We ran DFT-PBEsol on FeCoO2 [P4/mmm] (remark: not the ground state) and found that its bulk modulus is 198 GPa.
When a sheet of Sn2ZnO3 [P21/m] (1 layer) is calculated with PBE+D3(BJ), the electron affinity is 2.91 eV.
When CdPb3SeSTe2 [P1] is calculated with HSE06@PBE, the theoretical band gap is 0.91 eV.
When O-site N (site 3 of 4) in ScLaSi$_2$O$_7$ [C2] (x_N = 7.14%) is calculated with mBJ, the net spin moment of the cell is 1 μB and the largest spin moment on one atom is 0.592 μB.
We ran PET-OMat-S+D3(BJ) (machine-learned potential) on S-site Cl (next to 3 In) in ordered In$_{0.25}$Ga$_{0.75}$Se$_{0.5}$S$_{0.5}$ [P3m1] (substituted fraction x = 1/8) and found that its substitution energy is -0.06 eV.
We ran MEAM (force field) on Al$_2$NiCo [P2$_1$] and found that its bulk modulus is 141 GPa.
When the neutral Si vacancy (site 1 of 4) in PdPt$_2$IrSi$_4$ [Pm] (32-atom supercell, referenced to the pure elements) is calculated with DFT-PBE, the defect formation energy is 1.52 eV.
We ran DFT-PBE on the neutral B vacancy in Al$_2$BP$_3$ [I-4m2] (30-atom supercell, referenced to the pure elements) (remark: doubtful: it includes the strain energy of another functional's geometry) and found that its defect formation energy is 2.37 eV.
We ran PBE+D4 on the InCuBaH$_6$(110) surface [F-43m] (8.1 Å thick layer) and found that its work function is 3.77 eV.
We ran HSE06@PBE on Na$_6$AsPS$_8$ [P-4] and found that its theoretical band gap is 2.73 eV.
When ordered W$_{0.25}$Mo$_{0.75}$N [P-6m2] is calculated with DFT-PBE (remark: doubtful: it includes the strain energy of another functional's geometry), the energy of formation is -0.45 eV per atom.
When the PtMg$_2$Li(110) surface [Fm-3m] (4.5 Å thick layer) is calculated with DFT-PBEsol, the density of states within about 0.2 eV of the Fermi level is 0.545 states/eV per atom.